First-principles data

At the DFT (r2SCAN) level, monoclinic BeB2O4 in Cc, #9 shows a bulk modulus of 250 GPa. At the r²SCAN+U level, monoclinic NiPbNa2O4 in C2/c, #15 (temperature: 300) shows a share of the heat-carrying phonons' scattering that is by four-phonon collisions at 300 K by the Boltzmann equation in r2SCAN+U of 3.6 % and a free path beyond which half of the heat is carried at 300 K by the Boltzmann equation in r2SCAN+U of 82.0 nm. According to DFT (PBEsol), cubic AuLi2 (111) in Fm-3m, #225 has a work function of 2.91 eV. According to HSE06, with r²SCAN's spin-orbit correction, hexagonal NbRbS2 in P-6m2, #187 (wavelength: 850, thickness: 1500, diameter: 20, bias: 2, gap: HSE06, bands: hse06) has a theoretical band gap in the photodiode of 1.03 eV.